Computed values

| Crystal | Symmetry | Case | Theory | Remark | Result |
|---|---|---|---|---|---|
| interface between bcc molybdenum (110) and fcc rhodium (111) | - | bottom-to-top order, 9:11 surface-cell match, maximum strain 2.2%, 5° twist between close-packed rows of successive crystals | RPBE | the same calculation in r2SCAN missed its lab check; an idealized interface | Wad of the Mo/Rh interface with Mo below 4.33 J/m² |
| amorphous SiO2 with 4.1 OH per nm² | - | reaction O-H* + SiCl4 → O-SiCl3* + HCl, 1.45 nm² cell, gas at 10 Pa | transition-state theory on r²SCAN+rVV10 | this method missed its lab check on sticking probabilities; one patch of a glass that a learned potential made; the adsorbed and transition states count from slightly different forms of the surface; the slab has a lower form | Arrhenius activation energy of the reaction from the adsorbed state at 250 °C 1.04 eV; log10 of the prefactor of the reaction from the adsorbed state in s⁻¹ at 250 °C 11.2; log k (base 10, k in s⁻¹) for the surface reaction from the adsorbed state at 250 °C 1.1 |
| δ-Ni2Si(100) slab in which one Si atom 3.5 Å below the Ni-terminated surface is replaced by Mg | - | shortest axis b, longest axis c | RPBE on rescaled rev-vdW-DF2 geometries | the same calculation in rev-vdW-DF2 missed its lab check on pure metals; the clean slab may be magnetic | substitutional energy of Mg at the Si site (μ_Mg and μ_Si from the pure solids) 1.37 eV |
| amorphous 2:1:1 indium-gallium-zinc oxide | - | In atom (bonded to 5 O; 2.94 Å from the defect) at interstitial H (charge -1; as H on metal; nearest metals In at 1.8 Å, Zn at 2.0 Å, In at 2.8 Å, In at 2.9 Å and Ga at 2.9 Å) | DFT (r2SCAN) | such values missed their lab check, which had only other elements; a learned potential made the glass; usually not the lowest form at this charge; the sign means little, as η is near 1 | ¹¹⁵In NMR quadrupolar coupling parameter C_Q -197 MHz; electric field gradient asymmetry parameter 1 |
| (0001) face of beta-Si3N4 covered with 6.0 OH and 6.0 NH per nm² | - | ordered monolayer of the silanetriol C18H40O3Si (O-H* + R-Si(OH)3 → O-Si(OH)2R* + H2O, R = octadecyl), 2 molecules/nm², 1 per cell | rev-vdW-DF2 | this kind of calculation missed its lab check; such changes were mostly too negative; the silanes aren't cross-linked | work function change upon coating (vacuum level shift, no band bending) -1.41 eV |
| glassy Al2SiO5 | - | reaction Al-O + HF → Al-F + H-O of one molecule with one Al-O bond, at one 1.72 Å bond picked for a low transition state, with the attacked Al bonded to 4 O, and the leaving O to 1 Si and 1 Al at an angle of 156° to the bond, in the product | r²SCAN+rVV10 | a learned potential made the glass; other bonds change too; the molecule splits at another bond first; the attacked bond doesn't fully break | Bader charge on the attacked Al atom 2.53 e; Bader charge q(O) of the leaving atom -1.55 e; Bader charge on the F atom of the molecule -0.90 e; Bader charge on the transferred H atom 0.68 e |
| a-InGaO (In:Ga = 2:1) | - | Ga atom (neighbours O at 1.86, 1.89, 1.93, 1.94 and 2.30 Å; nearest metal Ga at 3.05 Å), quenched sample no. 1, free of defects | LAK ΔSCF on r²SCAN geometries | not checked against measurements; a learned potential made the glass | Ga 2p core-level binding energy shift relative to the Ga average in the defect-free film -0.13 eV |
| ferroelectric Pca21-phase Hf0.75Zr0.25O2 with uncompensated V_O (1.56% of O sites) | - | all stresses relaxed to zero, one SQS model Hf24Zr8O63, homogeneous (not domain-wall) switching with polar and spacer layers swapped | DFT (PBEsol) | the same calculation in r2SCAN+rVV10 missed its lab check; another path to the same state is lower; real films switch at far lower fields | ideal coercive field from the steepest point of the switching energy profile, forward 17.3 MV/cm; intrinsic switching field from the maximum slope of the energy path, backward 16.4 MV/cm |
| amorphous InGaZnO4 of low density (5.24 g/cm³) | - | Zn atom (bonded to 4 O; 3.65 Å from the defect) at interstitial H (charge -1; as H on metal; nearest metals Zn at 1.7 Å, Zn at 1.8 Å, Ga at 3.3 Å, In at 3.5 Å and In at 3.6 Å) | HSE06 on r²SCAN geometries | such values missed their lab check; a learned potential made the glass; usually not the lowest form at this charge; includes a lasting rearrangement of the glass | C_Q(⁶⁷Zn) 29.8 MHz |
| otherwise H-capped Ge(001)-(2×1) slab in which one As replaces the other atom of the first atom's dimer | - | reaction Cl* + H* → HCl(g) (recombinative desorption) at neighbouring atoms of two dimers in one row (Ge-Cl and Ge-H), no hydrogen adsorbed on arsenic, 2.56 nm^2 supercell | RPBE//r²SCAN+rVV10 | not checked against measurements | reaction energy to the separated products 1.57 eV |
| amorphous In-Ga-Zn oxide (In:Ga:Zn = 2:1:2) | - | O atom (bonded to 2 In and 1 Zn at 1.99 to 2.08 Å), defect-free, quenched sample 3 | HSE06 on r²SCAN geometries | such values missed their lab check; a learned potential made the glass | nuclear quadrupole coupling constant C_Q of ¹⁷O 4.86 MHz |
| cubic TaC | Fm-3m | random distribution of O on the C sublattice, 6% of C sites, equivalent to 2.9 per 100 total lattice sites, no thermal vibrations, isotropic average | r²SCAN + Kubo-Greenwood on PBEsol geometries | not checked against measurements | electrical resistivity in the T → 0 limit 30.7 uOhm cm; concentration-normalised residual resistivity of the defects 11 μΩ cm per % of sites |
| Ru(chd) adsorbed on Al-terminated RuAl(100) precovered with 9.3 Al per nm² | - | 1.07 nm² cell, chd: 1,3-cyclohexadiene | RPBE//rev-vdW-DF2 | the same calculation in rev-vdW-DF2 missed its lab check on clean surfaces | energy of formation from Ru(s), CH4(g) and H2(g) 5.49 eV; ΔE_ads relative to the clean surface (positive = weaker adsorption) -1.30 eV |
| product adduct in the gas-phase ligand-exchange reaction of ScCl3 with AlI3 to give ScCl2I and AlClI2 | - | S = 0 | ωB97X-D3(BJ) | - | d(Al–Cl) for the bond formed by the reaction 2.26 Å; Mayer bond order of the Al–Cl bond formed in the reaction 0.68 |
| SiMe3(NHSiMe3) adsorbed on hydroxylated rutile SnO2(110), with 4.7 terminal OH and 4.7 bridging OH per nm² | - | intact molecule, surface coverage 0.78 nm^-2 | HSE06-D3//r²SCAN+rVV10 | not checked against measurements; depends on the slab's thickness | adsorption energy (negative if bound) -0.90 eV |
| hydrogenated amorphous carbon (a-C:H, 36 at.% H, C96H54 cell) | - | one NO molecule, in the limiting constriction of one cell, whose centre lies 1.56 Å from the nearest atom of the undistorted network, shortest contact 1.91 Å for N···H | r²SCAN+rVV10 | not checked against measurements; the glass is a bond-switching model; the search can miss sites where the gas takes an electron or reacts; the gas reacts beyond the saddle | permeation barrier (highest point on the lowest-barrier path through the glass, relative to the free gas) 1.21 eV; bottleneck energy of the easiest diffusion path through the glass, relative to the most stable site 1.34 eV; ZPE-corrected minus uncorrected permeation barrier 0.05 eV |